Simulation summary

Task: estimate the DFT-r2SCAN result for ordered AgSn0.5Ge0.5S2 (Pmn21).
Answer: fixed-lattice dE_CBM/dT at 300 K -0.55 meV/K, zero-point shift ΔE_CBM excluding lattice expansion -79 meV and conduction band edge shift at 300 K (fixed lattice) -200 meV

Task: estimate the DFT-r2SCAN result for SrCaLaSbO6 (Pc).
Answer: cv at 298 K 0.414 kJ/(kg K)

Task: estimate the r2SCAN+rVV10 result for laitakarite (Bi4Se3) (R-3m) (at 300 K).
Answer: median group velocity vg of the heat carriers in the most thermally resistive direction 0.84 km/s and median phonon lifetime (heat-carrying modes, minimum-κ direction) 27 ps

Q: What does r2SCAN+rVV10 give for LaPS4 (P21/m) (remark: without LO-TO splitting)?
A: The top zone-centre optical mode is 611 cm-1.